With r2SCAN meta-GGA, we obtain for a Pd interstitial defect (Pd_i) in ferroelectric orthorhombic hafnium oxide a nearest-neighbour Pd–O distance, charge state -4 of 2.13 Å.